DFT results

Compound & System & Theory & Remark & Result \\
\hline
α-cristobalite SiO2 cut along the (101) plane and hydroxylated to 4.9 Q³ Si–OH groups per nm² & etch step (*O)3Si(NH2) + HF(g) → (*O)2SiF(NH2) + *OH (HF breaking the Si-O back bond), computational cell spanning 1.63 nm² in the surface plane & rev-vdW-DF2//r²SCAN+rVV10 & not checked against measurements & adsorption energy before reaction (negative if bound) -0.81 eV; reaction energy (from the separated reactants to the product) 0.34 eV; reaction energy (from the separated reactants to the product, at the best site found) -0.31 eV \\
HfO2/SiO2 on Si(001) & Si atom (bonded to 4 O at 1.60 to 1.63 Å; 2.5 Å into the amorphous SiO2 from the SiO2/HfO2 interface nearest the channel's upper face) in a stack & r²SCAN ΔSCF on HSE06 geometries & atoms' shifts narrowly missed their lab check; one small model of the interface; the frozen core made Si's shifts 12% too large in test molecules; includes this model's interface dipole & core-level Si 2p binding-energy shift (relative to the mean line inside the Si) 3.69 eV \\